V_O near the a-La₂O₃/a-SiO₂ interface, 2.4 Å deep in amorphous La₂O₃ measured from interface 1, site bonded to 3 La atoms, Fermi level at its own VBM, O₂ molecules as reservoir | r2SCAN (remark: one site in one model; not checked against measurements) | ΔEf, charge state +1: 2.68 eV | ΔEf, charge state 0: 5.86 eV
O vacancy near the o-Hf₀.₅Zr₀.₅O₂(100)/a-Al₂O₃ interface, 5.1 Å into the amorphous Al2O3 from interface 1, at a site bonded to 3 Al, Fermi level at the VBM of orthorhombic Hf0.5Zr0.5O2, against O2 molecules | HISS (remark: one site in one model; not checked against measurements) | ΔEf, charge state +1: 1.91 eV | ΔEf, charge state 0: 7.14 eV
O interstitial near the amorphous SiO₂/amorphous InGaZnO₄ interface, 5.1 Å into the amorphous InGaZnO4 from interface 1, bonded to 1 O at charge +2, bonded to 1 Ga + 1 In + 1 Zn at charge 0, Fermi level at the VBM of amorphous InGaZnO4, against O2 molecules | HSE06 (remark: one site in one model; includes a wider rearrangement of the stack; not converged with the cell's size; its depth differs with its charge; not checked against measurements) | ΔEf, charge state +2: -2.08 eV
atomic C adsorbed on Al/Cu-terminated θ-CuAl2(101) | optB88-vdW//rev-vdW-DF2 (remark: the same calculation in rev-vdW-DF2 missed its lab check; the surface itself rearranges) | E_f (vs. CH₄(g), H₂(g)): 2.11 eV
interstitial O near SiO₂ on polar GaN faces, 6.2 Å into the amorphous SiO2 from interface 1, the Ga face, (0001), of GaN against SiO2, bonded to 1 O + 1 Si at charge +1, bonded to 1 Ga + 1 Si at charge -2, Fermi level at the VBM of GaN, against O2 molecules | HISS (remark: one site in one model; its depth differs with its charge; not checked against measurements) | ΔEf, charge state +1: 1.37 eV | ΔEf, charge state -1: 3.41 eV | ΔEf, charge state -2: 6.44 eV
NH2NH adsorbed on Ir(111) precovered with 1.9 hfac per nm², 1.61 nm² cell, hfac: hexafluoroacetylacetonate | RPBE//rev-vdW-DF2 (remark: the same calculation in rev-vdW-DF2 missed its lab check on clean surfaces) | E_f (vs. NH₃(g), H₂(g)): 1.38 eV
MoBr adsorbed on Si-terminated Mo3Si(110) precovered with 8.9 O per nm², 1.35 nm² cell | optB88-vdW//rev-vdW-DF2 (remark: the same calculation in rev-vdW-DF2 missed its lab check on clean surfaces; the surface itself rearranges; the layer rearranges into a lower form than its reference) | formation energy w.r.t. Mo(s) + HBr(g) + H₂(g): -0.88 eV | adsorption energy difference from the bare surface (positive if weaker): 0.10 eV
Pt(111) with adsorbed CCN | optB88-vdW//rev-vdW-DF2 (remark: the same calculation in rev-vdW-DF2 missed its lab check) | ΔEf (vs. CH₄(g), NH₃(g), H₂(g)): 3.75 eV
a Si vacancy near the interface of HfO2/SiO2 on Si(110), 6.5 Å into the Si from interface 4, the lower (110) face of Si against SiO2, at a site bonded to 4 Si, Fermi level at the VBM of Si, against Si | HSE06 (remark: one site in one model; not checked against measurements) | ΔEf, charge state 0: 4.06 eV
interstitial H near the Al₂SiO₅/GaN(0001) interface, at 1.8 Å from interface 1 into amorphous Al₂SiO₅ (GaN (0001), Ga face, against Al₂SiO₅), q = +1: bonded to 1 O, q = -1: bonded to 1 Si, EF at the VBM of GaN, relative to the isolated H₂ molecule | r2SCAN (remark: one site in one model; includes a wider rearrangement of the stack; not converged with the cell's size; not checked against measurements) | ΔEf, charge state -1: 2.54 eV
interstitial C near the interface of amorphous Al2O3 on amorphous InGaZn4O7, 5.7 Å into the amorphous InGaZn4O7 from interface 2, bonded to 3 O at charge +4, bonded to 1 In + 2 O at charge +2, Fermi level at the VBM of amorphous InGaZn4O7, against graphite | r2SCAN (remark: one site in one model; not checked against measurements) | ΔEf, charge state +2: -0.25 eV
an Al vacancy near the interface of pseudomorphic Al0.25Ga0.75N on GaN(0001), 1.0 Å into the Al0.25Ga0.75N from interface 2, the N face, (000-1), of GaN against Al0.25Ga0.75N, at a site bonded to 4 N, Fermi level at the VBM of GaN, against fcc Al | r2SCAN (remark: one site in one model; the defect moves or rebonds away from this site; not checked against measurements) | ΔEf, charge state +4: 9.52 eV | ΔEf, charge state +3: 9.04 eV | ΔEf, charge state +2: 9.41 eV
H* on Ru(0001) with 4.9 pre-adsorbed C₂H₅* per nm², slab cell with a surface area of 1.02 nm² | r2SCAN+rVV10//rev-vdW-DF2 (remark: the same calculation in rev-vdW-DF2 missed its lab check on clean surfaces; the layer has a lower arrangement that the search missed; the search may have missed a lower arrangement of the layer) | formation energy with H₂(g) as the reference state: -0.60 eV | adsorption energy difference from the bare surface (positive if weaker): 0.13 eV
an O vacancy near the interface of amorphous SiO2 on β-Ga2O3(010), 0.8 Å into the β-Ga2O3 from interface 1, at a site bonded to 2 Ga + 1 Si, Fermi level at the VBM of β-Ga2O3, against O2 molecules | HSE06 (remark: one site in one model; not checked against measurements) | ΔEf, charge state +1: 2.31 eV | ΔEf, charge state 0: 5.17 eV
H interstitial in amorphous In-Ga-Sn-O (In:Ga:Sn = 4:1:1), mean over 7 sites with 3 In around the hydroxyl's O, Fermi level at the conduction band minimum, against ½H2 | HSE06 (remark: a learned potential made the glass; not checked against measurements) | ΔEf (charge +1): -1.22 eV
CH2CH2OH adsorbed on Mo(110) precovered with 1.1 PhMe per nm², 1.75 nm² cell | r2SCAN+rVV10//rev-vdW-DF2 (remark: the same calculation in rev-vdW-DF2 missed its lab check on clean surfaces) | ΔEf (vs. CH₄(g), H₂O(g), H₂(g)): 1.07 eV
CHCHCCHC adsorbed on Mo/Si-terminated tetragonal MoSi2(110) | optB88-vdW//rev-vdW-DF2 (remark: the same calculation in rev-vdW-DF2 missed its lab check) | E_f (vs. CH₄(g), H₂(g)): 5.38 eV
a Ga vacancy near the interface of HfO2 on GaN(0001), 3.5 Å into the GaN from interface 1, the Ga face, (0001), of GaN against HfO2, at a site bonded to 4 N, Fermi level at the VBM of GaN, against α-Ga | HISS (remark: one site in one model; the defect moves or rebonds away from this site; includes a wider rearrangement of the stack; a hybrid's energy for a metal is a doubtful reference; not checked against measurements) | ΔEf, charge state +3: 1.51 eV | ΔEf, charge state +2: 3.11 eV
one absorbed water molecule (undissociated or split into a hydroxyl pair) in an amorphous oxide with cation ratio In:Ga:Zn = 1:4:1, at a site beside a void where it rests at charge 0 as two hydroxyls, with O bonded to Zn at 2.01 Å, Zn at 2.08 Å, In at 2.17 Å, and O bonded to Ga at 1.98 Å, Ga at 1.98 Å, Fermi level at the conduction band minimum, against water vapour | DD-PBE0 (remark: a learned potential made the glass; not checked against measurements, and a related check on crystals missed; without dispersion; one site in one model) | ΔEf (charge 0): -0.18 eV
Rh(CH2CHCHCH2)Cp adsorbed on Rh(211) precovered with 7.3 CO per nm², slab cell with a surface area of 1.78 nm² | RPBE//rev-vdW-DF2 (remark: the same calculation in rev-vdW-DF2 missed its lab check on clean surfaces) | formation energy (against Rh(CH2CHCHCH2)Cp(g)): 0.02 eV
interstitial Si near the interface of SiO2 on Si(001) (model 3), 0.2 Å into the amorphous SiO2 from interface 1, bonded to 2 O + 2 Si at charge +2, bonded to 1 O + 2 Si at charge 0, Fermi level at the VBM of Si, against Si | r2SCAN (remark: one site in one model; the defect moves or rebonds away from this site; its depth differs with its charge; not checked against measurements) | ΔEf, charge state +1: 2.37 eV
near-interface V_C for SiO₂ on polar-face 4H-SiC (model 3), 1.2 Å into the 4H-SiC from interface 1, the Si face, (0001), of 4H-SiC against SiO2, at a site bonded to 4 Si, Fermi level at the VBM of 4H-SiC, against graphite | r2SCAN (remark: one site in one model; not checked against measurements) | ΔEf, charge state 0: 4.22 eV | ΔEf, charge state -1: 6.54 eV
Rh(C₂H₄)₂ adsorbed on the AlCl-precovered (5.9 nm⁻²), Al/Rh-terminated RhAl(110) surface, slab cell with a surface area of 1.01 nm² | rev-vdW-DF2 (remark: this method missed its lab check on clean surfaces) | formation energy w.r.t. Rh(s) + CH₄(g) + H₂(g): 2.82 eV | adsorption energy difference from the bare surface (positive if weaker): -0.40 eV
interstitial H near Si₃N₄ on polar Al₀.₂₅Ga₀.₇₅N faces, 2.0 Å into the amorphous Si3N4 from interface 2, the N face, (000-1), of Al0.25Ga0.75N against Si3N4, bonded to 1 N at charge +1, bonded to 1 N at charge -1, Fermi level at the VBM of Al0.25Ga0.75N, against H2 molecules | HISS (remark: one site in one model; includes a wider rearrangement of the stack; the defect moves or rebonds away from this site; the H stays a proton, with its electrons on the stack's own atoms; not converged with the cell's size; not checked against measurements) | ΔEf, charge state -1: 1.62 eV
near-interface V_Ga for SiO₂ on polar-face Al₀.₂₅Ga₀.₇₅N, 3.9 Å into the Al0.25Ga0.75N from interface 2, the N face, (000-1), of Al0.25Ga0.75N against SiO2, at a site bonded to 4 N, Fermi level at the VBM of Al0.25Ga0.75N, against α-Ga | HSE06 (remark: one site in one model; not converged with the cell's size; an unsure charge correction; a hybrid's energy for a metal is a doubtful reference; not checked against measurements) | ΔEf, charge state -2: 10.95 eV | ΔEf, charge state -3: 13.16 eV
interstitially incorporated H close to where an amorphous HfO₂ film meets a single layer of WS₂, 5.6 Å into the amorphous HfO2 from interface 2, bonded to 1 O at charge +1, bonded to 3 Hf at charge -1, Fermi level at the VBM of monolayer WS2, against H2 molecules | HISS (remark: one site in one model; the H stays a proton, with its electrons on the stack's own atoms; not checked against measurements) | ΔEf, charge state 0: 2.56 eV
CHCHCHCHC adsorbed on Al/Cu-terminated η2-CuAl(001) (axes b < c < a) | RPBE//rev-vdW-DF2 (remark: the same calculation in rev-vdW-DF2 missed its lab check) | E_f (vs. CH₄(g), H₂(g)): 7.37 eV
SiH₃SiHSiH₃/Si-terminated NiSi₂(111) with an Ni precoverage of 15.6 nm⁻², slab cell with a surface area of 1.15 nm² | RPBE//rev-vdW-DF2 (remark: the same calculation in rev-vdW-DF2 missed its lab check on clean surfaces; the surface itself rearranges; an adsorbate has partly split; an adsorbed state may be short-lived) | E_f (vs. SiH₄(g), H₂(g)): -1.31 eV | adsorption energy difference from the bare surface (positive if weaker): -1.29 eV
Ge vacancy near the interface of a HfO₂/SiO₂ bilayer on Si₀.₇₅Ge₀.₂₅(001) strained to match Si, 7.3 Å into the Si0.75Ge0.25 from interface 4, the lower (001) face of Si0.75Ge0.25 against SiO2, at a site bonded to 1 Ge + 3 Si, Fermi level at the VBM of Si0.75Ge0.25, against Ge | HISS (remark: one site in one model; a nearby site is lower; a lower state of another sort isn't counted; not converged with the cell's size; not checked against measurements) | ΔEf, charge state +1: 3.89 eV
SiOC(CH3)(CHC(CH3)(O)) adsorbed on Sc/Si-terminated ScSi(010) (axes c < a < b) | r2SCAN+rVV10//rev-vdW-DF2 (remark: the same calculation in rev-vdW-DF2 missed its lab check) | E_form using CH₄, H₂O, SiH₄ and H₂ gases as references: 3.10 eV
O vacancy near the interface in ZrO₂/SiO₂/Si(001), 0.1 Å into the amorphous ZrO2 from interface 3, the second interface of SiO2 with ZrO2, at a site bonded to 1 Si + 2 Zr, Fermi level at the VBM of Si, against O2 molecules | r2SCAN (remark: one site in one model; not checked against measurements) | ΔEf, charge state +1: 6.50 eV | ΔEf, charge state 0: 5.56 eV
Ir(Me-amd)(CO) adsorbed on Si-terminated IrSi(011) (axes b < a < c) precovered with 15.3 Si per nm², 1.57 nm² cell, Me-amd: N,N'-dimethylacetamidinate | RPBE//rev-vdW-DF2 (remark: the same calculation in rev-vdW-DF2 missed its lab check on clean surfaces; the surface itself rearranges; the layer is metastable) | formation energy with Ir(s), CH₄(g), NH₃(g), H₂O(g) and H₂(g) as reference species: 5.40 eV | adsorption energy difference from the bare surface (positive if weaker): -0.77 eV